{"formula": "Hf4AlGaS", "sg": "No. 2", "xc": "r2SCAN", "mean distance from Al to its nearest neighbour [Å]": 2.480}